Cl2 Hg2 P1 [C2/m], Cu replacing Hg (next to 1 Cl and 1 P), substitution level 1/12 | LDA | total magnetization of the cell: 1 μ_B | largest local magnetic moment (spin contribution): 0.408 μ_B
Rb₂PdI₆ [No. 87], neutral iodine vacancy defect (5-fold site), supercell of 36 atoms | r2SCAN | total magnetization of the cell: 1 μ_B | largest local magnetic moment (spin contribution): 0.362 μ_B
In1 N6 Sc3 Y2 [Pmm2], neutral Sc vacancy (site 1 of 3), 24 atoms per supercell | r2SCAN (remark: doubtful: the moment doesn't fit the electron count, so bands are partly filled on this k-mesh) | total magnetization of the cell: 2.469 μ_B | largest local magnetic moment (spin contribution): 0.370 μ_B
Mg2GeO4 [Fd-3m], Br substituting for O, 1 in 32 | r2SCAN | total magnetization of the cell: 1 μ_B | largest local magnetic moment (spin contribution): 0.141 μ_B
I6 La1 Rb1 Tl2 [R3], Cd replacing Tl (site 1 of 2), substitution level 1/6 | PBEsol | total magnetization of the cell: 0.995 μ_B | largest local magnetic moment (spin contribution): 0.366 μ_B
ZnSiO$_{3}$ (zinc metasilicate) [Ibam], Mn replacing Zn, substitution level 1/8 | r²SCAN+rVV10 | total magnetization of the cell: 5 μ_B | largest local magnetic moment (spin contribution): 4.189 μ_B
Fe1 La2 O6 Sc1 [P-1], neutral O vacancy (site 2 of 3), 30 atoms per supercell | r2SCAN (remark: not the ground state) | total magnetization of the cell: 13 μ_B | largest local magnetic moment (spin contribution): 3.823 μ_B
CdI2-type nickel dioxide, In replacing Ni, substitution level 1/9 | LDA+U | total magnetization of the cell: 1.001 μ_B | largest local magnetic moment (spin contribution): 0.158 μ_B
Mg$_{3}$N$_{2}$ (magnesium nitride) [Ia-3], Cr replacing Mg, substitution level 1/24 | MS2 | total magnetization of the cell: 4 μ_B | largest local magnetic moment (spin contribution): 3.315 μ_B
orthorhombic zinc silicon nitride, Sb replacing Si, substitution level 1/8 | PBEsol | total magnetization of the cell: 0.926 μ_B | largest local magnetic moment (spin contribution): 0.172 μ_B
F5 H2 K2 Mn1 O1 [P2$_{1}$/m], neutral F vacancy (next to 1 H and 1 Mn), 44 atoms per supercell | revPBE0 (remark: not the ground state) | total magnetization of the cell: 17 μ_B | largest local magnetic moment (spin contribution): 4.126 μ_B
hexagonal tungsten trioxide [P6/mmm], Mn replacing W, substitution level 1/6 | r2SCAN (remark: doubtful) | total magnetization of the cell: 1 μ_B
gamma′-trinickel aluminide [Pm-3m], Sb replacing Al, substitution level 1/8 | HSE06 (remark: doubtful) | total magnetization of the cell: 10.58 μ_B
Cd1 S5 Se1 Zn5 [R3], neutral Cu interstitial, 24 atoms per supercell | PBEsol (remark: doubtful) | total magnetization of the cell: 0.333 μ_B | largest local magnetic moment (spin contribution): 0.049 μ_B
LaFeAl2O6 [R3], neutral Fe-on-Al antisite (site 2 of 2), 40-atom cell | r2SCAN (remark: not the ground state) | total magnetization of the cell: 25 μ_B | largest local magnetic moment (spin contribution): 4.020 μ_B
AcCN2F [P21/m], neutral F vacancy, 40-atom cell | r2SCAN | total magnetization of the cell: 1 μ_B | largest local magnetic moment (spin contribution): 0.052 μ_B